First-principles data

| crystal | symmetry | theory | volume [Å³/atom] |
|---|---|---|---|
| PbZrHf2 | Cmcm | r2SCAN | 23 |
| Na2BaO2 | P-3m1 | r2SCAN+rVV10 | 17 |
| NiCaF6 | R-3 | r2SCAN | 13 |
| Ti2PbO6 | Pbcn | HSE06 | 11 |
| BiSbTe3 | Pnma | HSE06+D3 | 31 |
| PtScSi | Pnma | r2SCAN | 17 |
| Li3AuTl2 | P3m1 | r2SCAN | 19 |
| Bi4GeTe7 | P-3m1 | r2SCAN+D4 | 34 |